When a (1 0 0)-oriented surface of tetragonal Cd4MnS4Se (space group I-4) (t_film = 4.6 Å) is calculated with DFT-PBEsol, the ionization potential is 5.3 eV. When the (100) surface of LaPt (space group Cmcm) (5.9 Å film) is calculated with PET-OMat-S (machine-learned potential), the surface energy γ is 1.0 J m⁻². When a (1 1 0)-oriented surface of orthorhombic Ti3CN2 (space group Cmcm) (t_film = 8.0 Å) is calculated with DFT-PBEsol, the WF is 3.7 eV. We ran DFT-r2SCAN on N-site P (site 1 of 4) in orthorhombic TiNbW4N6 (space group Pmm2) (1 out of 12) and found that its D(E) averaged from about 0.4 eV below to about 0.4 eV above E_F is 0.403 states/eV per atom.